Computed values

When the reaction Ru(dmbd)* → Ru* + dmbd* on Ru(10-11) (dmbd: 2,3-dimethylbutadiene) is calculated with r2SCAN+rVV10//rev-vdW-DF2 (remark: the same calculation in rev-vdW-DF2 missed its lab check; an earlier saddle may be higher), the activation energy (Ea) relative to the adsorbed reactant state is 0.46 eV.

We ran optB88-vdW//rev-vdW-DF2 on the reaction MoO2I2* → MoO2I* + I* on Mo(110) precovered with 23.2 B per nm² (1.12 nm² cell) (remark: the same calculation in rev-vdW-DF2 missed its lab check on clean surfaces' barriers; the path may rise further; only an estimate, as no saddle converged) and found that its activation energy (Ea) relative to the adsorbed reactant state is 0.15 eV and its transition-state energy referenced to the vapour-phase reactant is -1.57 eV.